[AM05] yttrium niobate (YNbO4) (P2/c, monoclinic), (001)-oriented surface, film thickness 10.5 Å: surface energy = 0.99 J/m²
[DFT-LDA] Pb2SeTe (R-3m, rhombohedral), (11-20)-oriented surface, film thickness 6.6 Å: surface energy = 0.62 J/m²